Computed values

[DFT-r2SCAN] Zr8C4N3 (C2/m): volume per atom = 13.5 Å³/atom
[DFT-r2SCAN] Hf-Zr-Ag compound HfZr4Ag (P4/mmm): L* = 81, CIELAB a* = 1, CIELAB b* (+ yellow, − blue) = 5, chroma (C*_ab) = 5
[DFT-r2SCAN] Zr-Ni-Al compound Zr2Ni3Al5 (Cmc21): imaginary part of the interband dielectric function at 0.5 eV = 64, imaginary part of the interband dielectric function at 0.75 eV = 36, imaginary part of the interband dielectric function at 1 eV = 27, imaginary part of the interband dielectric function at 1.25 eV = 28, imaginary part of the interband dielectric function at 1.5 eV = 26, imaginary part of the interband dielectric function at 2 eV = 21
[DFT-HSE06] Bi2SbTe3 (P-3m1): calculated fundamental gap including spin–orbit effects = 0.00 eV